With r²SCAN, we obtain for tetragonal Zr2TaFe in No. 99 a Ta–Fe nearest-neighbor distance of 2.61 Å, a Zr–Fe nearest-neighbor distance of 2.84 Å and a Zr–Ta nearest-neighbor distance of 3.04 Å. Calculations on orthorhombic YbMn6Ge6 in No. 38 with r²SCAN yield a shortest Ge–Ge bond length of 2.51 Å, a Mn–Ge nearest-neighbor distance of 2.53 Å and an Yb–Ge nearest-neighbor distance of 2.81 Å. With r²SCAN, we obtain for cubic Sr3Sc2Ge3O12 in No. 230 a Ge–O nearest-neighbor distance of 1.77 Å, a Sc–O nearest-neighbor distance of 2.12 Å and a Sr–O nearest-neighbor distance of 2.51 Å. Calculations on hexagonal La3RhGa3Sn2 in No. 189 with r²SCAN yield a shortest Ga–Ga bond length of 2.78 Å, a Rh–Ga nearest-neighbor distance of 2.78 Å, a La–Rh nearest-neighbor distance of 2.90 Å and a Ga–Sn nearest-neighbor distance of 3.07 Å.